DFT results

tetragonal CsRb2TaSe4 in I-42m, No. 121 was studied in r2SCAN meta-GGA, where its calculated band gap equals 2.4 eV.
monoclinic SrH2PbO2BrCl in Cm, No. 8 was studied in rMS-RPBEl, where its calculated band gap equals 3.6 eV.
Within HSE06 hybrid DFT, Sr2Au in Pnnm (-1.2% biaxial strain in the (010) plane) is found to have a calculated band gap of 0.0 eV.
Within SCAN+rVV10, rhombohedral Y2Ga2Al3As7 in R3m, No. 160 is found to have a calculated band gap of 1.0 eV.
tetragonal BeOsPb in I4mm, No. 107 was studied in DFT-LDA, where its calculated band gap equals 0.0 eV.
Within DFT (PBEsol), orthorhombic Ca2Ag3Au3Ga4 in Imm2, No. 44 is found to have a calculated band gap of 0.0 eV.
Within GW (G0W0@r²SCAN), orthorhombic SiGe in Pmm2, No. 25 is found to have a calculated band gap of 1.1 eV. Experiment gives Si0.5Ge0.5 (alloy, amorphous) an optical gap of 1.43 eV (film, hydrogenated a-Si,Ge:H, about 50 at.% Ge, magnetron sputtered, Tauc plot).
rhombohedral KSmSe2 in R-3m, No. 166 (at p = 0.5 GPa) was studied in HSE06 hybrid DFT, where its calculated band gap equals 0.0 eV.